Q: What does r2SCAN on an unrelaxed geometry taken from a crystal give for gaseous V(C8H11)2 (C8H11 has SMILES CC1(C)C=C[CH-]C=C1) (from the P21/c structure with 4 formula units per primitive unit cell)?
A: The energy of the S = 3/2 state relative to the S = 1/2 state is 80 kJ/mol.